amorphous InGaZnO4 quenched at 270 K/ps, O vacancy (charge +1; the missing O was bonded to 2 In and 1 Zn; nearest metals Zn at 1.9 Å, In at 2.2 Å, In at 2.5 Å, Zn at 2.8 Å and Zn at 3.1 Å) / LAK on r²SCAN geometries (remark: not checked against measurements; a learned potential made the glass; this form is never the stable one in HSE06) / RMS field spread σB of the whole In, Ga and H EPR hyperfine pattern about its center of gravity: 302.8 mT / rms EPR linewidth ΔB_rms (whole pattern, In, Ga and H hyperfine structure, top-contributing nucleus left out): 5.4 mT / spin-density participation ratio normalised to a cell of about 170 atoms: 0.048
non-crystalline In–Ga–Zn oxide with [In]:[Ga]:[Zn] = 3:1:1, O vacancy holding one H (charge 0; as H on metal; the missing O was bonded to 2 In, 1 Ga and 1 Zn; nearest metals In at 2.0 Å, In at 2.1 Å, In at 2.5 Å, Zn at 2.6 Å and Ga at 3.2 Å) / r2SCAN (remark: not checked against measurements; a learned potential made the glass; this form is never the stable one in HSE06) / RMS field spread σB of the whole In, Ga and H EPR hyperfine pattern about its center of gravity: 283.6 mT / rms EPR linewidth ΔB_rms (whole pattern, In, Ga and H hyperfine structure, top-contributing nucleus left out): 136.6 mT / spin-density participation ratio normalised to a cell of about 170 atoms: 0.055